Computed values

compound & space group & case & theory & remark & surface energy [J/m2] \\
\hline
IrGe$_4$ & Ccce, no. 68 & (001)-oriented surface, 5.7-Å-thick slab & HSE06 & doubtful: it includes the strain energy of another functional's geometry & 1.0 \\
Ni$_2$PtSi$_3$ & R3m, no. 160 & (11$\bar{2}$0)-oriented surface, 5.6-Å-thick slab & HSE06 & doubtful: it includes the strain energy of another functional's geometry & 1.6 \\
InAuTi$_4$C$_2$ & P$\bar{6}$m2, no. 187 & (11$\bar{2}$0)-oriented surface, 4.6-Å-thick slab & PBEsol & - & 2.3 \\
Y$_2$CaO$_2$ & I4/mmm, no. 139 & (100)-oriented surface, 7.8-Å-thick slab & PBEsol & - & 0.8 \\
Sn$_2$NiAuPd & P3m1, no. 156 & (11$\bar{2}$0)-oriented surface, 4.4-Å-thick slab & r2SCAN & - & 0.8 \\
InMg$_2$NaSe$_4$ & I$\bar{4}$2m, no. 121 & (100)-oriented surface, 15.6-Å-thick slab & PET-MAD-S 1.6 (machine-learned potential) & - & 0.7 \\
Y3Al & Pm-3m & (111) surface, 8.2 Å film & HSE06 & doubtful: it includes the strain energy of another functional's geometry & 1.0 \\
MgCa$_2$Se$_3$ & Immm, no. 71 & (100)-oriented surface, 6.1-Å-thick slab & r2SCAN & - & 1.0 \\
Ni$_5$PdCo & R3m, no. 160 & (11$\bar{2}$0)-oriented surface, 3.8-Å-thick slab & PET-OMat-S (machine-learned potential) & - & 2.1 \\
AlSiCN & P3m1, no. 156 & (11$\bar{2}$0)-oriented surface, 9.3-Å-thick slab & PET-OMat-S (machine-learned potential) & - & 2.4 \\
AlNaFr$_2$Cl$_6$ & Fm$\bar{3}$m, no. 225 & (110)-oriented surface, 14.6-Å-thick slab & r²SCAN+rVV10 & doubtful: it includes the strain energy of another functional's geometry & 0.3 \\
CdHg2Zn2Te5 & R3m & (010) surface, 4.5 Å film & PBEsol & - & 0.2 \\